DFT results

formula; space group; system; theory; remark; site energy (0.0 Å from the fault's middle, in hexagonal stacking) [eV]; site energy (2.4 Å from the fault's middle, in cubic stacking) [eV]
Au; Fm-3m; Cu substituting for Au at the (111) coherent twin boundary, vs. its position in the bulk host; RPBE on rescaled r2SCAN geometries (VASP); not checked against measurements; 0.012; 0.008